Computed values

| formula | symmetry | case | method | remark | result |
|---|---|---|---|---|---|
| SrO | Fm-3m | (111) surface plane, 17.9 Å thick slab, stepped cut, 7.30 × 7.30 Å surface cell, γ = 60° | r2SCAN meta-GGA | may depend on the slab's thickness; may be a surface state | lowest of the 2 distinct vacuum-referenced ionization energies 2.77 eV; larger of the 2 distinct ionization energies 4.52 eV |
| ZrO2 | P42/nmc | (101) surface, tetragonal structure, 17.8 Å slab, relaxed in the 1×1 cell, cut between atomic planes 1.17 Å apart, with O outermost on both sides | r2SCAN meta-GGA | may be a surface state | ionization energy from the highest occupied level 7.06 eV |